Computed values

hexagonal GaPt2Ti (P6_3/mmc, No. 194) was studied in DFT (PBEsol), where its DOS within ~0.2 eV of E_F equals 0.522 states/eV per atom, its VRH shear modulus G equals 58.89 GPa, its modulus of elasticity (Hill average) equals 161.0 GPa, its single-crystal elastic constant C11 equals 314.6 GPa, its single-crystal elastic constant C12 equals 164.0 GPa and its single-crystal elastic constant C13 equals 131.4 GPa.
V3Ru2Ir (C2/m) was studied in hybrid DFT (HSE06), where its DOS within ~0.2 eV of E_F equals 0.747 states/eV per atom.
tetragonal Ag5Hf (P4/mmm, No. 123) (-1% (001) biaxial strain) was studied in HSEsol, where its DOS within ~0.2 eV of E_F equals 0.430 states/eV per atom, its strain-induced change in total energy equals 0.975 meV atom⁻¹ and its average in-plane stress (tensile positive) equals -1.130 GPa.
Within r²SCAN+SOC, rhombohedral C5Mo2Si2Ti (R3m, No. 160) is found to have a DOS within ~0.2 eV of E_F of 0.401 states/eV per atom.
Al (Fm-3m) (+3.38% shear strain between [001] and [110]) was studied in HSE12s, where its DOS within ~0.2 eV of E_F equals 0.342 states/eV per atom and its average electron speed at the Fermi level equals 16.05 10⁵ m/s.
Within DFT (r2SCAN), RhNiP (F-43m) is found to have a DOS within ~0.2 eV of E_F of 0.514 states/eV per atom, an average electron speed at the Fermi level of 4.620 10⁵ m/s, a polarization-averaged intraband plasma energy of 5.605 eV and a direction-averaged ρλ of 10.54 10⁻¹⁶ Ω m².
orthorhombic ruthenium diboride (+0.5% (100) biaxial strain) was studied in hybrid DFT (HSE06), where its DOS within ~0.2 eV of E_F equals 0.119 states/eV per atom, its strain-induced change in total energy equals 0.982 meV atom⁻¹ and its average in-plane stress (tensile positive) equals 3.478 GPa.
Pt3Ag2Cu (P-3m1) (+2% uniaxial strain along [11-20]) was studied in DFT (PBEsol), where its DOS within ~0.2 eV of E_F equals 0.428 states/eV per atom, its strain-induced change in total energy equals 4.314 meV atom⁻¹ and its σ_uniaxial (tensile > 0) equals 4.378 GPa.